{"compound": "interstitial O near the interface of amorphous Al2O3 on amorphous In3GaZn2O8", "system": "1.5 Å into the amorphous Al2O3 from interface 2, bonded to 2 O at charge +2, bonded to 2 Al + 1 Ga at charge -2", "method": "DFT (r2SCAN)", "remark": "one site in one model; the glass itself may hold the carrier; its depth differs with its charge; the same calculation in HSE06 missed its lab check", "E(+1/0) − EV, with EV of amorphous In₃GaZn₂O₈ [eV]": 0.05}
{"compound": "interstitial F near the interface of amorphous HfO2 on amorphous In3GaZn2O8", "system": "0.6 Å into the amorphous HfO2 from interface 2, bonded to 1 Hf at charge +1, bonded to 2 Hf at charge -1", "method": "TASK", "remark": "one site in one model; includes a wider rearrangement of the stack; involves a charge at which the stack's own anions bond to each other; not converged with the cell's size; the same calculation in HSE06 missed its lab check", "E(+1/-1) − EV, with EV of amorphous In₃GaZn₂O₈ [eV]": 0.28}